gaseous V(SH) (name: (sulfanyl)vanadium) was studied in binary-encounter-Bethe (BEB) theory on Hartree-Fock orbitals with an ωB97M-V threshold (remark: not checked against measurements; Hartree-Fock's electronic state may differ from DFT's), where its total ionisation cross section σ_ion for 8 eV electrons equals 0.241 Å², its total ionisation cross section σ_ion for 10 eV electrons equals 0.795 Å², its total ionisation cross section σ_ion for 12 eV electrons equals 1.78 Å², its total ionisation cross section σ_ion for 15 eV electrons equals 3.24 Å², its total ionisation cross section σ_ion for 20 eV electrons equals 5.20 Å² and its total ionisation cross section σ_ion for 30 eV electrons equals 7.26 Å².
F bound to a monovacancy in Co (No. 225) (FM, F coordinated by 9 Co) was studied in RPBE (remark: not checked against measurements), where its ZPE-uncorrected E_bind(F_i–vacancy) with attraction taken as positive equals 2.30 eV and its vacancy trapping energy of interstitial fluorine with zero-point correction (positive when trapping is favorable) equals 2.35 eV.
the Ir(CH2CCH2)/Ir(111) adsorption system was studied in optB88-vdW//rev-vdW-DF2 (remark: the same calculation in rev-vdW-DF2 missed its lab check), where its E_f [reference phases: Ir(s), CH4(g), H2(g)] equals 3.69 eV.
An F atom (in F3S; bonded to S; one of 3 alike) of reacted SF6 (split into F3S (on Ni) and 3 × F (on Si)) on bare NiSi(010), in the setting Pnma, whose b is the shortest axis (coverage 0.89 per nm²) was studied in r²SCAN ΔSCF on r²SCAN+rVV10 geometries (remark: not checked against measurements; the thin slab distorts; the surface is metastable, as it has a lower form; other products may be lower), where its F 1s binding energy shift relative to F bonded to S in gas-phase SF6 (work function of the adsorbate-free surface added) equals -3.68 eV, its F 1s binding-energy shift excluding final-state relaxation, relative to F bound to S in gaseous SF6 and aligned to the vacuum level by adding the adsorbate-free work function equals 0.18 eV and its final-state contribution to the F 1s core-level shift relative to F bonded to S in gas-phase SF6, with the work function of the adsorbate-free surface added equals -3.86 eV.
Cleavage along the (110) plane of C1 Ti1 (No. 225) (for a stepped cleave in a cell measuring 4.33 by 6.12 Å) was studied in r²SCAN+rVV10 on r²SCAN geometries (remark: not checked against measurements), where its relaxed work of separation W_sep for the lowest-energy structure found with r2SCAN (both surfaces combined) equals 6.31 J/m^2.
Within DFT-r2SCAN, the O atom (of those within 4 Å) whose 1s level changes most at an O vacancy (charge +2) in amorphous indium gallium zinc oxide with an atomic ratio of In:Ga:Zn = 1:3:2 (remark: such values missed their lab check; a learned potential made the glass; some sites include a lasting rearrangement of the glass) is found to have an average magnitude of C_Q = e²qQ/h for ¹⁷O across 19 sites of 4.32 MHz, a minimum absolute nuclear quadrupole coupling constant C_Q of oxygen-17 among 19 sites of 1.90 MHz, an unsigned ¹⁷O QCC (C_Q), max. over 19 sites of 6.33 MHz, a site-to-site variation in the absolute ¹⁷O quadrupole coupling constant C_Q (1σ, 19 sites) of 1.27 MHz, a mean magnitude of the ¹⁷O quadrupolar coupling constant C_Q over the 5 sites coordinated by 2 Ga and 1 Zn of 4.62 MHz and a size of the quadrupole coupling C_Q of ¹⁷O (mean over the 3 sites where it's bonded to 3 Ga) of 4.98 MHz.
An As atom (bonded to 3 H, and to Hf of the surface) of intact adsorbed AsH3 on a-HfO2 functionalized with OH at 6.7 groups/nm² (adsorbed at a surface density of 0.84 × 10¹⁴ per cm²) was studied in r²SCAN on r²SCAN+rVV10 geometries (remark: one small patch, and a learned potential made the glass), where its ground-state partial charge on As from Bader analysis equals 0.71 e, its Q_Bader of As (final state, incl. core-hole charge) equals 0.55 e and its Bader electrons gained by the adsorbate upon core-hole creation (overestimates the charge transfer) equals 0.17.
Within PBE0-D3(BJ)/SMD//B3LYP-D4 with 12 explicit outer waters, the aqueous equilibrium [Ti(OH)4(H2O)2] + C4H7NO4 ⇌ [Ti(C4H6NO4)(OH)3(H2O)] + 2 H2O (ligand, in any protonation state: L-aspartate) (remark: not checked against measurements, and ωB97M-V/SMD's mean absolute error on binding constants is 1.8 log units) is found to have a log_10 K (25 °C) of 7.1.
the surface reaction PF2O_ads → PFO_ads + F_ads on single-crystal Mo(110) was studied in harmonic transition-state theory on RPBE//rev-vdW-DF2, where its log10 of the rate constant of the forward reaction in s⁻¹ at 200 °C equals 7.8, its log10 of the rate constant of the forward reaction in s⁻¹ at 300 °C equals 8.7, its log10 of the rate constant of the forward reaction in s⁻¹ at 400 °C equals 9.4 and its base-10 logarithm of the per-site reverse rate constant in s⁻¹ at 300 °C and unit coverages equals 4.0.
Within rev-vdW-DF2, CH3CCN(CH3)CH3* → N(CH3)2* + CH3CC* on Al/Ni-terminated NiAl(110) is found to have a transition-state C–N bond length for the bond being broken of 2.24 Å, a ν_imag of the transition state (magnitude, slab frozen) of 147 cm⁻¹, a net atomic Bader charges summed over the adsorbate in the transition state of -1.68 e and a zero-point vibrational energy correction to the forward reaction barrier of -0.10 eV.
Within rev-vdW-DF2//r²SCAN+rVV10, tricarbonyl(trimethylenemethane)ruthenium adsorbed on a full inhibitor layer of hexafluoroacetylacetone (enol) (bound by Hhfac → C5HO2F6* + ½ H2; 2.8 per nm²) on clean TiN(100) (1.78 nm² surface unit cell) (remark: not checked against measurements; its electronic state is in doubt) is found to have an adsorption energy for molecular (undissociated) adsorption, negative if favorable of -0.35 eV.
a freestanding (10-10)-oriented film of wurtzite GaN (P63mc, 6 cation layers thick) (2×1 supercell, 2 NH3 adsorbed on each surface per 33 Å² cell) was studied in one-shot HSE06 on r²SCAN+rVV10 orbitals and geometries (remark: not checked against measurements; sensitive to the arrangement of H), where its ΔIP vs. bare film (bulk VBM reference, mean of both surfaces) equals -0.72 eV.
the gas-phase dissociative ionization e⁻ + nPr → CH3CH2CH + H⁺ + 2 e⁻ (parent molecule: propyl radical) was studied in r²SCAN-D4//ωB97X-D3(BJ) (remark: not checked against measurements; a ground state's spin is unsure), where its reaction threshold energy from thermochemistry at 0 K equals 18.08 eV.
Within unimolecular rate theory on PBE0-D3(BJ), gaseous CH3N(CH3)CH2C(CH3)O (partial pressure 10 Pa in 100 Pa of N2) (remark: the same calculation in ωB97M-V missed its lab check on main-group rates; faster routes may be missing) is found to have an upper bound on the total one-step unimolecular decomposition rate constant, as log10(k/s⁻¹), at 100 °C of -19.7, an upper bound on the total one-step unimolecular decomposition rate constant, as log10(k/s⁻¹), at 200 °C of -11.2, an upper bound on the total one-step unimolecular decomposition rate constant, as log10(k/s⁻¹), at 300 °C of -5.7, an upper bound on the total one-step unimolecular decomposition rate constant, as log10(k/s⁻¹), at 400 °C of -1.9 and a temperature giving an upper bound of 0.01 s⁻¹ on the total first-order rate constant for one-step unimolecular decomposition of 395 °C.
The reaction CH3(g) + H* → CH4(g) (abstraction by a radical) at a surface Al atom on H-passivated AlN(0001) (θ_H = 0.75 ML, cell area 1.00 nm²) was studied in RPBE//r²SCAN+rVV10 (remark: not checked against measurements), where its adsorption energy prior to reaction, negative for binding equals -0.53 eV, its reaction energy ΔE, separated reactants → separated products equals -1.15 eV, its pre-desorption reaction energy, from separated reactants to adsorbed products equals -1.13 eV and its desorption energy of the gaseous product equals -0.02 eV.
Within RPBE//rev-vdW-DF2, CHNH on Si/Ti-terminated Ti5Si3(0001) (remark: the same calculation in rev-vdW-DF2 missed its lab check; its magnetic state may differ from rev-vdW-DF2's; the program warned about an electronic state) is found to have a formation energy relative to CH4(g), NH3(g) and H2(g) of 0.42 eV.
Within HSE06 on r²SCAN geometries, an O atom (bonded to 1 Ga and 2 Zn; 2.95 Å from the defect) at interstitial H (charge +1; as a hydroxyl; nearest metals Ga at 2.4 Å, Ga at 2.6 Å, Zn at 2.7 Å, Zn at 2.9 Å and In at 3.2 Å) in low-density amorphous structure of InGaZnO4 at 4.75 grams per cubic centimetre (remark: such values missed their lab check; a learned potential made the glass) is found to have a C_Q (e²qQ/h) of ¹⁷O of 5.49 MHz.
Within DFT-r2SCAN, the Mg_i defect in sinoite (Si2ON2) (remark: the guest may have taken a host atom's site; this charge state isn't settled) is found to have a shortest Mg–O bond length, q = -3 of 1.85 Å and a shortest Mg–O bond length, q = -4 of 1.86 Å.
The Pt_Si defect in beta-Si3N4 (charge -1, spin 1/2, about C1 symmetry, nucleus: Si with 4 N at 1.66 to 1.74 Å, 3.11 Å from the atom with the most spin) was studied in DD-PBE0 on HSE06 geometries, where its Voronoi spin population of the atom equals 0.004 electrons.
the gas-phase ion-pair formation e⁻ + MgCp(SH) → MgCp⁺ + SH⁻ + e⁻ was studied in PBE0-D3(BJ)//ωB97X-D3(BJ) (remark: not checked against measurements), where its reaction threshold energy from thermochemistry at 0 K equals 7.97 eV.
Within DFT-PBEsol, B substituting for Si at the tetragonal MoSi2(110)/Ti-terminated TiN(111) coincidence interface (one solute per 0.71 nm² of interface, lattice-matched at 4:9 surface cells with a 0.1° twist, mismatch strain of 0.9% and 0.6% taken up by TiN) (remark: not checked against measurements; an idealized interface, with no sites tried inside the TiN) is found to have a min E_seg vs. substitutional solute in bulk MoSi2 (E_seg < 0: segregation favored) of -0.82 eV.
Within DD-RSH-CAM, the Hf_Ga defect in Al7 Ga1 N8 (No. 8) (alloy with an ordered atomic arrangement) (remark: spin-orbit coupling matters here, and is left out; less sure for a partly filled d or f shell; a lower state may be missing; this method missed its lab check) is found to have a trap level E_t − E_v (+1/0) of 5.42 eV and a trap depth E_c − E_t (+1/0) of 0.57 eV.
Within r²SCAN+rVV10, wurtzite-type Al0.67Sc0.33N with indium substituted on 4.17% of the cation sites (fully relaxed, single Al30Sc16In2N48 SQS) is found to have a mean Born effective charge of Al, ⊥ c of 2.64 e, a mean Born effective charge of aluminum parallel to the c axis of 2.75 e, a mean Born effective charge of Sc, ⊥ c of 3.00 e, a mean Born effective charge of scandium parallel to the c axis of 3.26 e, a mean Born effective charge of In, ⊥ c of 2.69 e and a mean Born effective charge of indium parallel to the c axis of 3.00 e.
The As_Ti defect in O6 Pb2 Ti1 Zr1 (No. 160) (growth conditions chosen to minimise the dopant's formation energy, chemical potentials of -0.15 eV (As) and -5.66 eV (Ti) referenced to the elements) was studied in r²SCAN with HSE06 band edges (remark: not checked against measurements), where its ΔE_f(q = +1) with the Fermi energy at the VBM equals -0.92 eV, its ΔE_f(q = 0) with the Fermi energy at the VBM equals 2.33 eV, its ΔE_f(q = -1) with the Fermi energy at the VBM equals 4.29 eV and its formation energy for E_F in the middle of the band gap equals 1.02 eV.
Within DFT-PBEsol, Be-doped rock-salt MgO (8 Be replacing Mg in 16 formula units) (one stress-free quasi-random supercell, space group: P1, pseudocubic axes: a ≤ b ≤ c, single domain, temperature: 0 K, strain: fixed) (remark: the same calculation in r2SCAN+rVV10 missed its lab check; the rock-salt cell is probably only metastable; r2SCAN+rVV10 misses the rise in permittivity seen in real (Be,Mg)O films) is found to have a smallest principal value of the zero-frequency dielectric tensor of 9.32, a second-largest eigenvalue of the total (electronic + ionic) dielectric tensor of 11.5 and a largest eigenvalue of the static dielectric tensor of 20.2.
The Sc_Si defect in alpha-quartz SiO2 (No. 154) (charge 0, spin 1/2, about C1 symmetry, nucleus: Sc with 4 O at 1.89 to 2.11 Å, part of the defect, 2.11 Å from the atom with the most spin) was studied in DD-PBE0 on HSE06 geometries (remark: HSE06, which gave the structure, may spread the hole too far), where its Voronoi spin population of the atom equals -0.011 electrons.
Within r²SCAN with semicore states, an O atom (bonded to 3 Ga at 1.88 to 1.96 Å) in amorphous Ga2O3 (defect-free, quenched sample 2) (remark: such values missed their lab check; a learned potential made the glass) is found to have a C_Q (e²qQ/h) of ¹⁷O of 5.60 MHz.
A Zn atom (bonded to 4 O; 3.39 Å from the defect) at an O vacancy holding one H (charge +1; as H on metal; the missing O was bonded to 3 In and 1 Zn; nearest metals In at 1.9 Å, In at 2.5 Å, Zn at 2.6 Å, In at 2.7 Å and In at 3.3 Å) in amorphous indium gallium zinc oxide with an atomic ratio of In:Ga:Zn = 2:1:1 was studied in HSE06 on r²SCAN geometries (remark: such values missed their lab check; a learned potential made the glass; includes a lasting rearrangement of the glass), where its C_Q (e²qQ/h) of ⁶⁷Zn equals 10.2 MHz.
Within HSE06-D3(BJ)//r²SCAN+rVV10 with a ωB97M-V cluster correction, the reaction PH2C(CH3)3(g) → PHC(CH3)3* + H* (dissociative adsorption) at the two atoms of one dimer (bare Si and bare Si) on otherwise H-covered Si(001)-2×1 (2.36 nm² cell) (remark: not checked against measurements) is found to have an adsorption energy prior to reaction, negative for binding of -1.66 eV and an energy of the product relative to the separated reactants of -2.70 eV.
A Si atom (bonded to 1 H at 1.49 Å and 4 O at 1.69 to 1.75 Å; bonded to the added H; 4.3 Å into the amorphous SiO2 from the interface) at interstitial H (charge -1; 5.3 Å into the amorphous SiO2 from the interface) in a stack of SiO2 on Si(001) under 1.5% biaxial tension was studied in DFT-HSE06 (remark: one small model of the interface), where its silicon partial atomic charge (IAO scheme, ground state) equals 1.55 e.
Within DFT-PBEsol, monoclinic P21/c ZrO2 with 6.25% cation-site La doping and 1.56% of O sites vacant for charge compensation (coherent with the (001) plane of the polar phase at +2% biaxial strain, in its own most stable orientation, one SQS supercell (Zr30La2O63)) (remark: not checked against measurements) is found to have a mean static dielectric constant at fixed strain of 21.5, an ε_r,⊥ (static, clamped), long axis and twofold axis in the film's plane of 24.6, a mean electronic dielectric constant of 5.24, a lowest principal static dielectric constant at constant strain of 18.3, an intermediate principal value of the clamped static dielectric tensor of 21.7 and a highest principal component of the static clamped-strain permittivity of 24.6.
Within RPBE ΔSCF on r²SCAN+rVV10 geometries, a surface Ti atom (bonded to 5 Si, and to Cl of the adsorbate; 0.1 Å above the adsorbate-free surface's top heavy atom) beside adsorbed atomic Cl on bare C54-TiSi2(001) (coverage 0.64 per nm²) (remark: its lab check passed, but had no case like this; the thin slab distorts; the surface is metastable, as it has a lower form; includes a rearrangement of the slab; its calibration, in a metal, may not carry over; a bond of the surface opens) is found to have a Ti 2p3/2 binding energy (referenced to the Fermi level, calibrated to one measured line) of 454.12 eV.